Within ωB97X-D3(BJ), gaseous GaBr3(NHMe2)⁺ (doublet, cation of: tribromo(dimethylamine)gallium) is found to have a highest Hirshfeld spin population among the bromine atoms of 0.50 and a Hirshfeld spin population on the dimethylamine ligand of 0.